First-principles data

| compound | space group | system | theory | remark | result | experimental value |
|---|---|---|---|---|---|---|
| AgF₆IrMg | No. 163 | 300 K | r2SCAN | - | wavenumber below which modes carry 50% of the heat in a polycrystal with 100 nm grains 49 cm^-1; wavenumber below which modes carry 90% of the heat in a polycrystal with 100 nm grains 169 cm^-1 | - |
| As₃AuSn₂ | No. 9 | - | r2SCAN+SOC | The undoped crystal's own electrons and holes change the coefficient by 10 μV/K or more up to 10²⁰ per cm³ at 300 K, up to 10²⁰ at 600 K and up to 10²¹ at 900 K, and the second set's often at heavier doping and lower temperature too. Those values, of which some even have their sign reversed, hang on the overlap, and on giving electrons and holes the same relaxation time. r2SCAN can close a real gap. HSE06 gives these bands no gap | thermopower S at room temperature (undoped, direction of third-highest electrical conductivity) -26 μV/K; thermopower S at 600 K (undoped, direction of third-highest electrical conductivity) -47 μV/K; thermopower S at 900 K (undoped, direction of third-highest electrical conductivity) -63 μV/K | - |
| CoGeLi₂S₄ | No. 7 | 300 K | r2SCAN | - | frequency below which phonons contribute 50% of κ_L 48 cm^-1; frequency below which phonons contribute 90% of κ_L 106 cm^-1 | - |
| KCe(SO₄)₂·H₂O | No. 14 | - | r2SCAN+U and HSE06 | - | high-frequency dielectric constant ε_∞ 2.49; ionic dielectric constant 5.61; index of refraction (n) 1.58; Δn 0.053; reflectance R (hν < E_g) 0.050; electronic part of the polarisability (α_el) 15.6 Å³ per formula unit | refractive index = 1.557 (single crystal, at 488 nm, least principal value, 298 K) |
| TeZn | No. 181 | - | r2SCAN+rVV10 and r2SCAN | signs depend on the cell's orientation | e14 0.50 C/m² | - |
| AuKNa₂O₂ | No. 58 | electrons | HSE06+SOC | - | 900 K Seebeck coefficient when doped to 1e+18 carriers per cubic centimeter -762 μV/K; 900 K Seebeck coefficient when doped to 1e+19 carriers per cubic centimeter -563 μV/K; 900 K Seebeck coefficient when doped to 1e+20 carriers per cubic centimeter -366 μV/K; 900 K Seebeck coefficient when doped to 1e+21 carriers per cubic centimeter -173 μV/K | - |
| BiCa₂NZn | No. 123 | 300 K | r2SCAN | metallic, and in good metals electrons carry most of the heat; the lattice part leaves out scattering by electrons, so may be too high | lattice thermal conductivity κ_L in the a direction 3.8 W/(m·K); b-axis lattice thermal conductivity 3.8 W/(m·K); κ_ph ∥ c 5.0 W/(m·K) | - |
| orthorhombic InO₄V | - | In 3d core level, reference: indium, in space group 139 | r2SCAN | - | core-level-to-VBM binding energy difference 442.47 eV; core-level ΔE_b -1.43 eV; core-level shift excluding final-state screening -3.16 eV; relaxation contribution to the binding energy shift 1.73 eV | - |
| CoSSn | No. 14 | - | r2SCAN | - | rms displacement u_rms of S along [100] at T = 298 K 0.066 Å; r.m.s. amplitude of vibration of sulfur parallel to the b axis at 298 K 0.064 Å; root-mean-square displacement of sulfur along the c axis at 298 K 0.065 Å | - |
| Mg2InMoO6 | P1 | - | r2SCAN+U | - | constant-volume specific heat (Cv, 298 K) 0.531 J/(g K) | - |
| monoclinic FeO₄P | - | - | r2SCAN+U and HSE06 | - | ω_LO,max 1241 cm^-1 | - |
| Cu₂GeS₂Te₂Zn | No. 5 | 300 K | r2SCAN | - | frequency below which phonons contribute 50% of κ_L 37 cm^-1; frequency below which phonons contribute 90% of κ_L 60 cm^-1 | - |